orthorhombic PtPdRb2O4 (space group Amm2), (010) facet, 12.1 Å thick / DFT-r2SCAN / work function φ: 3.71 eV
tetragonal yttrium nickel borocarbide (space group I4/mmm), (100) facet, 5.3 Å thick / DFT-PBEsol / work function φ: 4.13 eV
tetragonal SnCa4P (space group P4/mmm), (101) facet, 16.4 Å thick / mBEEF / work function φ: 2.10 eV
hexagonal ordered CaMg1.5Zn0.5 (space group P63/mmc), (10-10) facet, 10.6 Å thick / OFR2 / work function φ: 3.15 eV
monoclinic ZnPtSr2 (space group P21/m), (010) facet, 8.8 Å thick / BEEF-vdW / work function φ: 2.99 eV
Ni2Hf2Mg, (100)-oriented film, ~7 Å thick, indexed on the ordered crystal's axes, outermost Hf replaced by Ti / DFT-HSE06 (remark: doubtful) / work function φ: 3.96 eV
CoPd2 (space group I4/mmm), (001) surface, 16.6 Å film / r²SCAN+rVV10 / work function φ: 4.79 eV
monoclinic TiSc4O4Se4 (space group C2/m), (100) facet, 6.6 Å thick / DFT-PBEsol / work function φ: 3.68 eV
trigonal TiWSi2C4 (space group P3m1), (11-20) facet, 4.7 Å thick / N12 / work function φ: 4.11 eV
cubic GaRhRuZr (space group F-43m), (110) facet, 6.6 Å thick / DFT-PBEsol / work function φ: 4.31 eV
tetragonal La2O (space group P4/mmm), (110) facet, 12.8 Å thick / BEEF-vdW / work function φ: 2.69 eV
monoclinic ordered Zr0.5Ti0.5Ge0.5Si1.5 (space group C2), (100) facet, 4.3 Å thick / DFT-PBEsol / work function φ: 4.06 eV